According to DFT-r2SCAN, CuPdSc [Cmcm] has a lattice parameter along the a axis of 4.264 angstrom, a lattice constant b of 8.961 angstrom and a unit-cell edge length c of 5.114 angstrom. At the DFT-r2SCAN level, a Hf_Zr center (site 1 of 3) in Zr₁₀Si₇ [P3̄1m] (1 in every 30 substituted) shows a lattice parameter along the a axis of 8.097 angstrom, a unit-cell edge length c of 5.663 angstrom, an average distance from the impurity site to the 8 nearest atoms of 2.847 angstrom and a ΔV_atom/V_atom of -0.155 %. According to DFT-r2SCAN, a Mo_Ta center in L21 AlCo₂Ta (1 in every 8 substituted) has a lattice parameter along the a axis of 5.915 angstrom, an average distance from the impurity site to the 8 nearest atoms of 2.545 angstrom and a ΔV_atom/V_atom of -0.331 %. At the DFT-PBEsol level, a S_Se center in La₂OSe₂ [Ibam] (1 in every 12 substituted) shows a lattice parameter along the a axis of 6.458 angstrom, a lattice constant b of 12.06 angstrom, a unit-cell edge length c of 5.998 angstrom, an average distance from the impurity site to the 7 nearest atoms of 3.071 angstrom and a ΔV_atom/V_atom of -0.638 %. According to DFT-r2SCAN, a Cd_In center in ordered PdIn₀.₅Ga₀.₅ [P4/mmm] (1 in every 8 substituted) has a lattice parameter along the a axis of 3.073 angstrom, a unit-cell edge length c of 6.758 angstrom, an average distance from the impurity site to the 14 nearest atoms of 3.011 angstrom and a ΔV_atom/V_atom of -0.279 %. According to DFT-r2SCAN, Zr₅Sc₃N₈ [R3̄m] has a lattice parameter along the a axis of 6.436 angstrom and a unit-cell edge length c of 15.77 angstrom. According to DFT-HSE06, a Ni_Ga center in zinc blende gallium nitride [F4̄3m] (1 in every 16 substituted) has a lattice parameter along the a axis of 4.494 angstrom, an average distance from the impurity site to the 4 nearest atoms of 1.937 angstrom and a ΔV_atom/V_atom of -0.233 %. At the DFT-r2SCAN level, a Zn_Cu center in NbCuK₂S₄ [Fddd] (1 in every 4 substituted) shows a lattice parameter along the a axis of 5.554 angstrom, a lattice constant b of 13.25 angstrom, a unit-cell edge length c of 23.28 angstrom, an average distance from the impurity site to the 4 nearest atoms of 2.371 angstrom and a ΔV_atom/V_atom of 0.905 %. At the DFT-r2SCAN level, a Co_Mn center in MnRb₃H₅ [I4/mcm] (1 in every 4 substituted) (remark: not the ground state) shows a lattice parameter along the a axis of 7.892 angstrom, a unit-cell edge length c of 11.93 angstrom, an average distance from the impurity site to the 4 nearest atoms of 1.646 angstrom and a ΔV_atom/V_atom of -1.387 %. At the DFT-r2SCAN level, a Ga_Al center (site 2 of 3) in Al₄CuAg₃La₂ [P4̄m2] (25% Ga substitution) shows a lattice parameter along the a axis of 4.422 angstrom, a unit-cell edge length c of 10.61 angstrom, an average distance from the impurity site to the 4 nearest atoms of 2.640 angstrom and a ΔV_atom/V_atom of -0.182 %. At the DFT-r2SCAN level, Ag substituting for Ir (site 2 of 3) in Ir5Rh4Co [P4/mmm] (20% Ag) shows a lattice parameter along the a axis of 2.709 angstrom, a unit-cell edge length c of 19.14 angstrom, an average distance from the impurity site to the 12 nearest atoms of 2.785 angstrom and a ΔV_atom/V_atom of 2.597 %. According to DFT-r2SCAN, cadmium tin arsenide [P4̄m2] has a lattice parameter along the a axis of 4.274 angstrom and a unit-cell edge length c of 6.214 angstrom.